Within ωB97M(2)//PBE0-D3(BJ), the gas-phase reaction WFCl5 → WCl5 + F (remark: spin-orbit coupling is treated only roughly) is found to have a bond dissociation enthalpy (BDE) at 298 K of 362.6 kJ/mol.